Co3Cs2S4 [C2/m] by r2SCANh => calculated largest spacing between adjacent energy levels near the Fermi level 1.662 eV, calculated HOMO-LUMO gap 1.662 eV, largest on-site spin moment 2.580 μ_B
FePt2 [I4/mmm] by EAM (force field) => V/N 13 Å^3/atom
ZnInNO [Pmc21], (010) surface, 11.6 Å film by optB88-vdW (remark: doubtful: it includes the strain energy of another functional's geometry) => surface energy 1.8 J m⁻²
Ag2AuPt [R-3m], (11-20) face, 8.4 Å thick film by EAM (force field) => surface energy 1.4 J m⁻²
CN2Nb6 [P-31m], (10-10) face, 18.4 Å thick film by vdW-DF3-opt2 (remark: doubtful: it includes the strain energy of another functional's geometry) => surface energy 3.0 J m⁻²
CoNi3Si4Zr2 [P-4m2], neutral Co on the Zr site (CoZr), 40 atoms per supercell by DFT-PBEsol => average outward displacement of the defect's nearest neighbors -0.024 Å, largest host-atom relaxation distance 0.131 Å
B5Fe12Si [Immm], neutral Si on the Fe site (SiFe) (14-fold site), 36 atoms per supercell by DFT (LDA) (remark: doubtful: the cells may differ in a second way, such as a distortion that only some of them made, so their differences needn't come from the stated change) => electronic density of states near the Fermi level (within about 0.4 eV) 0.986 states/eV per atom, spin polarization near the Fermi level -26.33 %, net spin magnetic moment per cell 37.05 μ_B, largest on-site spin moment 2.108 μ_B
Cd4SeTe3 [Cm] by DFT-PBEsol => V/N 32 Å^3/atom
HfMoSi [Pnma] by DFT-PBEsol => electronic density of states near the Fermi level (within about 0.4 eV) 0.454 states/eV per atom
InPt2Sc, thin (110)-oriented layer, about 9 Å thick, with gallium in place of the outermost indium by MS0 => vacuum work function 4.2 eV
Al4Ir2LaPd [R-3m], (10-10) face, 4.9 Å thick film by DFT-r2SCAN => mean NN distance 2.508 Å, height difference between the highest and lowest nuclei in the film 5.027 Å, shortest interatomic distance 2.390 Å
rock-salt NTi [Fm-3m] by GFN1-xTB (tight binding) => bulk modulus K 235 GPa [observed: bulk modulus = 325 GPa (cubic)]
Mg4Cd2Y3Ag3 [Imm2] by SevenNet-0 (machine-learned potential) => E_f -0.2 eV/atom
Hf2La2O5Se2 [I4/mmm] by DFT-HSE06 => a-axis lattice constant 4.055 Å, lattice constant c 24.73 Å, ρ_calc 7.125 g/cc, mean NN distance 2.310 Å, shortest interatomic distance 1.933 Å
Sc6SnZn5, thin (010)-oriented layer, t_film ≈ 7 Å, surface ∥ parent {110}_cubic, outermost Sc → Lu by HISS+SOC => calculated electronic band gap 0.0 eV
MgZn3Se3Te [R3m], (11-20) surface, 10.3 Å film by DFT-r2SCAN => VBM depth below vacuum 5.7 eV
Co7Ti2 [Fmmm] by DFT-PBEsol => lowest Γ-point phonon frequency excluding acoustic modes (imaginary reported as negative) 94.89 cm-1
Co5Cu [P-6m2], (11-20) face, 4.9 Å thick film by DFT-HSE06 => calculated electronic band gap 0.0 eV
S3SeSi4 [C2] by r2SCAN+rVV10 => average bond length from S to its 2 closest atoms 2.161 Å, average bond length from Se to its 2 closest atoms 2.303 Å
Sc2Cu2Sn [P4/mbm], (101) surface, 9.3 Å film by DFT-PBEsol => electronic density of states near the Fermi level (within about 0.2 eV) 0.804 states/eV per atom
Ca5Pb3 [P6_3/mcm] by BEEF-vdW => electronic density of states near the Fermi level (within about 0.4 eV) 0.677 states/eV per atom
SrAl2Te4 [I422], (100) surface, 16.4 Å film by DFT-HSE06 => surface energy 0.2 J m⁻²
RbSb [P2_12_12_1], (001) face, 12.7 Å thick film by DFT-HSE06 => E_vac − E_CBM 1.1 eV
Sc2VFeO6 [P21/c] by DFT-r2SCAN => V/N 10 Å^3/atom
STi [P6_3/mmc], Ta substitutional on Ti (TaTi), 1/18 substitution by GFN1-xTB (tight binding) => electronic density of states near the Fermi level (within about 0.4 eV) 3.036 states/eV per atom
La3NiCu3 [C2/m] by PET-OMat-S (machine-learned potential) => V/N 23 Å^3/atom
AuBa4Rh2Zn [P-6m2], neutral Au vacancy (VAu), 32-atom supercell, referenced to the pure elements by MACE-MPA-0 (machine-learned potential) => formation energy 1.7 eV
I6InY [C2], free-standing 2D crystal, 3-layer stack by optB86b-vdW => VBM depth below vacuum 6.5 eV
InSb [P3m1], Si substitutional on Sb (SiSb), 1/18 substitution by DFT-r2SCAN => a-axis lattice constant 4.598 Å, lattice constant c 7.572 Å, doped-site bond distance d_avg, averaged over the 4 nearest neighbours 2.605 Å, ΔV/V (per-atom volumes) -1.548 %
Bi5TeY6 [C2/m], (010) face, 19.8 Å thick film by HISS => calculated electronic band gap 0.0 eV
AgMgPdPt [Pmmm], neutral Mg on the Pd site (MgPd), 32 atoms per supercell by HISS => electronic density of states near the Fermi level (within about 0.4 eV) 0.218 states/eV per atom
KIBr6 [C2/m], Rb substituting for K, 1 in 4 by DFT-r2SCAN (remark: doubtful: it includes the strain energy of another functional's geometry) => substitution energy -0.1 eV